DFT results

r²SCAN predicts that WIr8 in I4/mmm has a lattice parameter a of 8.189 angstrom and a c-axis length of 3.851 angstrom.